First-principles data

TiTa2O6 (No. 136), no spin; r²SCAN+U; formation energy: -3.08 eV/atom
MgHg2 (No. 139); GGA-PBEsol; formation energy: -0.22 eV/atom; vs expt.: formation enthalpy -60.5 kJ/mol, or -0.209 eV/atom (298 K, Knudsen effusion mass spectrometry)
AgBiOS (P4/nmm); r²SCAN+rVV10; formation energy: -0.75 eV/atom
RhZnIn2 (No. 136); r2SCAN meta-GGA; formation energy: -0.39 eV/atom